Calculated properties

At the HSE06-D3(BJ)//r2SCAN+rVV10 level, the reaction C3H9OSi* + H* → C3H10OSi at a full inhibitor layer of (dimethylamino)trimethylsilane (bound by SiMe3(NMe2) + H* → SiC3H9* + C2H7N; 2.8 per nm²) on amorphous SiO2 with 4.1 OH per nm² (1.45 nm² cell) (remark: r2SCAN+rVV10 missed its lab check on layers' densities and losses; a lower path may exist; an unconfirmed saddle; one patch of a glass that a learned potential made; the slab has a lower form) shows an activation barrier of 1.59 eV.
According to HSE06-D3(BJ)//r2SCAN+rVV10, the reaction H* + H* → H2(g) (recombinative desorption) at the two atoms of one dimer (Si-H and Si-H) on otherwise bare Si(001)-(2×1) strained −1.5% in plane (cell cross-section 2.29 nm² parallel to the surface) (remark: r2SCAN+rVV10 missed its lab check on barriers) has an activation barrier of 2.43 eV and a reverse barrier (from the adsorbed products) of 0.52 eV.